We ran PBEsol (partly with r²SCAN force constants) + T-matrix and Boltzmann transport on Mg on Al's site in alpha-Al2O3 (R-3c) (charge -1, no free-carrier scattering, 1e20 defects/cm³) (remark: the same calculation in r2SCAN missed its lab check on dopants that give free carriers) and found that its average phonon-defect relaxation rate 1/τ at 2 THz, mass mismatch only is 0.00079 ns⁻¹, its average phonon-defect relaxation rate 1/τ at 3 THz, mass mismatch only is 0.0043 ns⁻¹, its average phonon-defect relaxation rate 1/τ at 4 THz, mass mismatch only is 0.015 ns⁻¹, its average phonon-defect relaxation rate 1/τ at 6 THz, mass mismatch only is 0.12 ns⁻¹, its average phonon-defect relaxation rate 1/τ at 8 THz, mass mismatch only is 0.70 ns⁻¹ and its average phonon-defect relaxation rate 1/τ at 12 THz, mass mismatch only is 1.3 ns⁻¹.
When I on C's site in 4H-SiC (P63mc) (4H polytype, hexagonal (h) C site, charge +3, no free-carrier scattering, 1e20 defects/cm³) is calculated with r²SCAN + T-matrix and Boltzmann transport (remark: this method missed its lab check on dopants that give free carriers), the average phonon-defect relaxation rate 1/τ at 2 THz, mass mismatch only is 1.6 ns⁻¹, the average phonon-defect relaxation rate 1/τ at 3 THz, mass mismatch only is 13 ns⁻¹, the average phonon-defect relaxation rate 1/τ at 4 THz, mass mismatch only is 110 ns⁻¹, the average phonon-defect relaxation rate 1/τ at 6 THz, mass mismatch only is 270 ns⁻¹, the average phonon-defect relaxation rate 1/τ at 8 THz, mass mismatch only is 76 ns⁻¹ and the average phonon-defect relaxation rate 1/τ at 12 THz, mass mismatch only is 76 ns⁻¹.